First-principles data

compound  symmetry  system  method  remark  result
Cs2Cd2OSe2  C2/m  -  SevenNet-0+D3(BJ) (machine-learned potential)  without LO-TO splitting  highest Γ-point phonon frequency 477 1/cm
magnesium chromium oxide (MgCrO3)  #148  Ga dopant on a Cr site (Ga_{Cr}), 1 of 8 replaced  DFT (r2SCAN)  -  energy of substitution 0.9 eV
AgCu  Cmmm  (001) surface, 12.4 Å film  TASK  -  near-Fermi-level density of states (DOS, window half-width ≈ 0.2 eV) 0.279 states/eV per atom
Co4PdNi  P-6m2  (11-20) surface, 5.1 Å film  BEEF-vdW  doubtful  spin polarization near the Fermi level -77.56 %
thallium iron bromide (TlFeBr3)  #62  (010) slab, 3.8 Å thick layer  DFT (PBEsol)  -  calculated bandgap 0.3 eV
La2W3O12  C2/c  -  PET-OMAD-S (machine-learned potential)  -  V/N 15 Å^3/atom
CdSn5Te3Se3  #1  -  DFT (r2SCAN)  -  ΔH_f -0.4 eV atom⁻¹
sodium nickel oxide (NaNiO2)  #59  (100) slab, 5.6 Å thick layer  DFT (r2SCAN)  -  electron affinity (EA) 4.2 eV
La3B2N4  #71  -  hybrid DFT (HSE06)  doubtful: it includes the strain energy of another functional's geometry  ΔH_f -1.4 eV atom⁻¹
HMnCl3  -  In dopant on a Mn site (In_{Mn}) in a sheet, 1 of 6 replaced  HSE12  not the ground state; doubtful  electron affinity (EA) 4.6 eV
ordered Hg0.2Zn0.8Te  #160  -  Stillinger-Weber (force field)  -  C44 16.23 GPa; Hill-averaged Poisson ratio 0.333; aggregate compressional wave velocity V_P 3.464 km s⁻¹; transverse sound velocity v_t of the polycrystalline aggregate 1.735 km s⁻¹; Debye characteristic temperature from elastic data 187.8 K
Ca-Ni-Ga compound CaNi2Ga  #194  (10-10) slab, 10.6 Å thick layer  DFT (r2SCAN)  -  work function Φ 3.4 eV
strontium palladium platinum oxide (SrPdPt2O6)  #65  Bi dopant on a Pd site (Bi_{Pd}), 1 of 4 replaced  DFT (PBEsol)  -  energy of substitution -0.2 eV
Co3PtPd2  C2/m  (100) surface, 5.5 Å film  hybrid DFT (HSE06)  -  calculated bandgap 0.0 eV
Ba-Au compound BaAu2  #141  (110) slab, 7.8 Å thick layer  hybrid DFT (HSE06)  -  calculated bandgap 0.0 eV
iron silicide (Fe10Si)  #12  (100) slab, 5.0 Å thick layer  hybrid DFT (HSE06)  doubtful: it includes the strain energy of another functional's geometry  surface energy per unit area 2.1 J m⁻²
Ti4SiC2Sb  #187  neutral Sb-on-Ti antisite defect (Sb_{Ti}) (site 1 of 2), 32-atom host supercell  LAK  -  near-Fermi-level density of states (DOS, window half-width ≈ 0.4 eV) 0.478 states/eV per atom
lanthanum gallium selenide (LaGaSe2)  #26  (110) slab, 10.2 Å thick layer  MS0  -  calculated minimum direct band gap 1.108 eV
In-Sn compound In2Sn7  #162  (10-10) slab, 9.9 Å thick layer  DFT (LDA)  doubtful: the cells may differ in a second way, such as a distortion that only some of them made, so their differences needn't come from the stated change  near-Fermi-level density of states (DOS, window half-width ≈ 0.2 eV) 0.446 states/eV per atom
ordered Ba0.5Ca0.5O  #62  Sc dopant on a Ba site (Sc_{Ba}), 1 of 8 replaced  BLYP  doubtful: it includes the strain energy of another functional's geometry  energy of substitution 1.1 eV
Au-Cu-Sn compound Au5CuSn6  #162  (10-10) slab, 12.9 Å thick layer  hybrid DFT (HSE06)  -  near-Fermi-level density of states (DOS, window half-width ≈ 0.2 eV) 0.352 states/eV per atom
V6Ti2C4As3P  #8  -  PET-OMat-S (machine-learned potential)  -  ΔH_f -0.7 eV atom⁻¹
calcium tin selenide (CaSn3Se4)  #221  -  DFT (r2SCAN)  -  B_0 53 GPa
Na2ZnGeO4  Pc  neutral Na vacancy (site 2 of 2), 32-atom cell, from the pure elements  SevenNet-0 (machine-learned potential)  -  defect formation energy 3.6 eV
AuCu2InS4  I-42m  neutral Cu vacancy, 32-atom cell  r2SCAN+SOC  doubtful: the average over energy may be far from the value at the Fermi level itself, and can even change the other way  near-Fermi-level density of states (DOS, window half-width ≈ 0.4 eV) 0.606 states/eV per atom
iron iridium cobalt silicide (Fe4IrCoSi2)  #115  Al dopant on a Si site (Al_{Si}), 1 of 8 replaced  DFT (PBEsol)  -  cell spin magnetic moment 37.71 μB; largest atomic spin magnetic moment 2.716 μB
MgCd2ZnSe4  P3m1  (11-20) surface, 10.5 Å film  hybrid DFT (HSE06)  -  calculated bandgap 2.6 eV
Zr-Au compound ZrAu2  #139  Pd dopant on an Au site (Pd_{Au}), 1 of 18 replaced  DFT (PBEsol)  -  near-Fermi-level density of states (DOS, window half-width ≈ 0.4 eV) 0.478 states/eV per atom
(010) Ag2GeS3 surface  #44  11.6 Å thick layer  hybrid DFT (HSE06)  -  average distance from each atom to its closest neighbor 2.300 Å; height difference between the highest and lowest nuclei in the film 9.755 Å; minimum nearest-neighbour distance 2.146 Å
Ag-Cu-Al compound AgCuAl3  #164  Pd dopant on an Ag site (Pd_{Ag}), 1 of 8 replaced  DFT (LDA)  doubtful: it includes the strain energy of another functional's geometry  energy of substitution -2.1 eV
indium aluminum antimonide (In2AlSb3)  #8  (010) slab, 8.6 Å thick layer  HSE12s+SOC  -  near-Fermi-level density of states (DOS, window half-width ≈ 0.2 eV) 0.363 states/eV per atom
indium gallium aluminum phosphide (In4Ga2AlP7)  #8  neutral Al-on-P antisite defect (Al_{P}) (site 3 of 7), 42-atom host supercell  DFT (r2SCAN)  -  average outward movement of the atoms coordinating the defect site 0.100 Å; largest displacement of a host atom 0.144 Å